Cs4OBr2 (I4/mmm, no. 139)
functional: MACE-MPA-0 (machine-learned potential)
cell volume per atom: 43.9 Å³ per atom

Y5PtS4 (I4/mmm)
functional: SevenNet-l3i5 (machine-learned potential)
cell volume per atom: 22.0 Å³ per atom

La2Fe4AsPN2 (Amm2, no. 38)
functional: HSE06 hybrid DFT
cell volume per atom: 15.7 Å³ per atom

TaWS4 (Pmmn, no. 59)
functional: r²SCAN+D3(BJ)
cell volume per atom: 18.7 Å³ per atom

Hg3S2Se (Cmc21)
functional: r²SCAN+D4
cell volume per atom: 26.9 Å³ per atom

Hf5N4 (I4/m)
functional: r2SCAN meta-GGA
cell volume per atom: 12.8 Å³ per atom

alpha-SrUO4
functional: DFT (PBEsol)
cell volume per atom: 13.5 Å³ per atom

Cd2OS (Cm)
functional: MACE-MPA-0 (machine-learned potential)
cell volume per atom: 21.0 Å³ per atom